1. h-BN (P63/mmc), N on B's site, at the measured lattice, charge +1, spin 1/2, about D3h symmetry, nucleus: B with 3 N at 1.44 to 1.46 Å, 5.0 Å from the atom with the most spin, mean of 6 alike: r2SCAN on HSE06 geometries (remark: in a test radical the isotropic part was over 25% off the all-electron value) ¹¹B isotropic HFCC -0.46 MHz, ¹¹B anisotropic hyperfine constant b (A∥ = a + 2b) 0.17 MHz